Computed values

With RPBE ΔSCF on r2SCAN+rVV10 geometries, we obtain for a surface Rh atom (bonded to 9 Rh, and to O of the adsorbate; 0.1 Å above the adsorbate-free surface's top heavy atom) beside intact adsorbed SiMe3(OMe) on clean Rh(111) (adsorption density 1.01 nm⁻²) (remark: its lab check passed, but had no case like this) a BE(Rh 3d5/2) relative to the Fermi edge with single-line experimental calibration of 306.88 eV and a binding energy offset of the rhodium 3d5/2 photoemission peak from the substrate's own peak of -0.34 eV.